DFT results

[r2SCAN shifted to the HSE06 gap] Fr3NpF7 (Cm): optical absorption edge at 1 μm⁻¹ (direct transitions only) = 7.02 eV, calculated absorption threshold measured from the band-gap energy = 2.76 eV, optical absorption edge at 10 μm⁻¹ (direct transitions only) = 7.59 eV, direct contribution to the absorption coefficient at 589 nm = 0.00 per μm, ideal PCE at 0.5 μm absorber thickness (direct transitions only) = 0.0 %
[r2SCAN] Tm2Si2O7 (C2/m): modulus of elasticity in shear = 69.7 GPa, Young's modulus E = 183 GPa, Poisson's ratio = 0.31, density = 6.08 g/cc, B = 156 GPa, AU = 1.2; vs experimental value: density = 5.82 g/cm³ (type C (monoclinic), powder, 293 K, pycnometer)